Simulation summary

| Formula | Symmetry | Case | Theory | Remark | Result |
|---|---|---|---|---|---|
| CsKC2 | Pnma | (010) surface, 11.7 Å film | HISS | - | theoretical VBM–CBM gap 3.88 eV |
| trigonal GaSiO3 | P-31m | (11-20) facet, 4.7 Å thick layer | PBEsol | doubtful: the cells may differ in a second way, such as a distortion that only some of them made, so their differences needn't come from the stated change | VBM depth below vacuum 7.13 eV |
| orthorhombic NiSbAs | Pmn2_1 | (100) facet, 9.3 Å thick layer | LDA | - | electron work function 4.81 eV |
| tetragonal Ni2Pd2CoFe5 | P4/mmm | - | MACE-MPA-0 (machine-learned potential) | - | elastic stiffness c44 101.7 GPa; νH 0.324 |
| trigonal Pt3Sn2S2Se8 | P3m1 | Br_S defect (next to 3 Pt), 1 of 6 replaced | rVV10 | - | density of states within about 0.4 eV of the Fermi energy 0.283 states/eV per atom |
| tetragonal NbTiSb | I4mm | (100) facet, 8.8 Å thick layer | PBEsol | - | γ_surf 1.93 J/m^2 |
| triclinic Mo2As3P | P1 | - | PET-OMat-S (machine-learned potential) | - | Hill shear modulus 91.13 GPa; Young's modulus (Voigt–Reuss–Hill average) 225.3 GPa; highest zone-center phonon frequency of the computed cell 376.8 cm-1; MoP2–MoAs2 mixing energy (Cmc21 endmembers as reference) 16.75 meV/atom; νH 0.236; longitudinal sound velocity vl (polycrystalline) 5.949 km/s |
| tetragonal Pb4GeTe5 | I4 | (100) facet, 15.0 Å thick layer | LDA | doubtful: it includes the strain energy of another functional's geometry | γ_surf 0.35 J/m^2 |
| tetragonal Al4GaIr5 | P4/mmm | neutral Ga_Al defect (site 2 of 2), pure-element reservoirs, 40-atom supercell | r2SCAN+D3(BJ)-ATM | - | defect formation energy 1.25 eV |
| monoclinic PoSbI | C2/m | - | r2SCAN+D3(BJ) | - | theoretical largest Eg near the Fermi energy 0.672 eV; theoretical energy separation between the highest filled and lowest empty states 0.672 eV |
| tetragonal Al4CuRh5 | P4/mmm | (110) facet, 8.4 Å thick layer | r²SCAN | - | γ_surf 2.15 J/m^2 |
| Y2PbTe4 | C2/m | (001) surface, 13.6 Å film | LDA | - | VBM depth below vacuum 5.54 eV |